Computed values

We ran r²SCAN on the (01-11) facet of trigonal Cu3Be5Fe2O5 (P3m1, No. 156) (remark: perhaps lowered by a distortion) and found that its specific surface energy is 1.54 J/m2.
We ran r²SCAN on the (01-11) facet of trigonal Na2Ag3MgTe4 (P-3m1, No. 164) and found that its specific surface energy is 0.26 J/m2.
When the (103) surface of Hf2TiN (Immm) is calculated with r²SCAN, the specific surface energy is 1.92 J/m2.
We ran r²SCAN on the (100) facet of orthorhombic SrGa2S4 (Fddd, No. 70) and found that its specific surface energy is 0.53 J/m2.
When the (0001) facet of rhombohedral Na2LaSb4O12Br (R-3, No. 148) is calculated with r2SCAN+rVV10, the specific surface energy is 0.26 J/m2.
When the (130) surface of BaCu3Al2 (Cmmm) is calculated with r²SCAN (remark: perhaps lowered by a distortion), the specific surface energy is 0.77 J/m2.
We ran r²SCAN on the (110) facet of tetragonal BeGa2SiAs4 (I-4, No. 82) (remark: may be polar) and found that its specific surface energy is 0.90 J/m2.
When the (10-17) facet of rhombohedral CsYS2 (R-3m, No. 166) is calculated with r2SCAN+rVV10, the specific surface energy is 0.53 J/m2.